First-principles data

ScSbSe3, 2D form, in-plane strain: +1.6%, biaxial by r2SCAN (remark: doubtful) -> electron affinity χ 5.27 eV